DFT results

Task: estimate the r²SCAN+D3(BJ) result for the (11-20) face of InGaNAs (space group R3m) (7.4 Å thick).
Answer: surface energy σ 0.42 J m⁻²

Q: What does HSE06+D3(BJ) give for the neutral selenium vacancy (next to 1 In) in YInSe3 (space group P3m1) (35-atom supercell, elemental reference states) (remark: doubtful: it includes the strain energy of another functional's geometry)?
A: The defect formation enthalpy ΔH_f is 2.42 eV.

Q: What does PBEsol give for the (110) face of TiNb3 (space group Fm-3m) (13.8 Å thick)?
A: The E_vac − E_F is 4.58 eV.

Task: estimate the PBEsol result for a phosphorus substitutional on nitrogen in LaRh2Si2N (space group I4/mmm) (1 of 5 replaced).
Answer: substitution energy E_sub 2.15 eV

Q: What does PET-MAD-S 1.6 (machine-learned potential) give for Ti8In (space group I4/mmm)?
A: The bulk modulus is 100 GPa.

Task: estimate the GAM result for Nb4GaSb2 (space group I4/mcm) (remark: doubtful: it includes the strain energy of another functional's geometry).
Answer: formation energy -0.32 eV/atom

Task: estimate the r2SCAN result for MgBeHg8S4Se6 (space group C2) (remark: doubtful).
Answer: formation energy -0.40 eV/atom

Task: estimate the HSE06 result for the (010) face of BaLaAgS3 (space group P2_1/m) (6.4 Å thick).
Answer: calculated lowest direct band-gap energy E_dir 2.285 eV

Q: What does HISS give for monoclinic samarium orthoniobate?
A: The maximum atom-resolved spin moment is 4.892 Bohr magnetons.

Q: What does HISS give for neutral oxygen in an interstitial position in Mo2Si (space group I4/mcm) (calculated in a cell of 24 atoms)?
A: The density of states within about 0.4 eV of the Fermi energy is 0.442 states/eV per atom.

Task: estimate the PBEsol result for the (100) face of Co3Pt3Ni2 (space group Immm) (9.1 Å thick).
Answer: density of states within about 0.2 eV of the Fermi energy 1.318 states/eV per atom, near-E_F spin polarization -69.83 % and maximum atom-resolved spin moment 1.998 Bohr magnetons

Task: estimate the vdW-DF-cx result for a neutral Hg interstitial in CdHg2S2Se (space group C2) (24-atom cell, from the pure elements) (remark: doubtful: it includes the strain energy of another functional's geometry).
Answer: defect formation enthalpy ΔH_f 1.63 eV

Q: What does BEEF-vdW give for an oxygen substitutional on nitrogen (site 4 of 4) in Hf5TiN6 (space group P2/m) (1 of 12 replaced)?
A: The density of states within about 0.4 eV of the Fermi energy is 0.349 states/eV per atom.

Q: What does LDA give for a cobalt substitutional on aluminum in L10 titanium monoaluminide (1 of 16 replaced) (remark: doubtful: it includes the strain energy of another functional's geometry)?
A: The substitution energy E_sub is 0.55 eV.

Task: estimate the r2SCAN result for MgCdZnSeS2 (space group C2).
Answer: calculated electronic band gap 2.26 eV

Q: What does r2SCAN give for a silicon substitutional on aluminum in Heusler TiCu2Al (1 of 8 replaced)?
A: The substitution energy E_sub is 0.64 eV.